DFT results

| compound | method | remark | energy change of the surface reaction, each species adsorbed on its own [eV] |
|---|---|---|---|
| CHNH(ads) → HCN(ads) + H(ads) on the Cu(111) surface | RPBE//rev-vdW-DF2 | not checked against measurements | 0.12 |
| NH3* + F* → NH2* + HF* on the Si-terminated C49-TiSi2(021) surface (lattice parameters a < c < b) | rev-vdW-DF2 | not checked against measurements | 0.46 |
| surface reaction NO_ad → N_ad + O_ad on the mixed Ru–Si termination of RuSi(110) (structure type CsCl) | rev-vdW-DF2 | not checked against measurements | -1.68 |
| elementary step H2* + Br* → HBr* + H* on Al3Ta(110) with Al termination | r2SCAN+rVV10//rev-vdW-DF2 | not checked against measurements | 1.58 |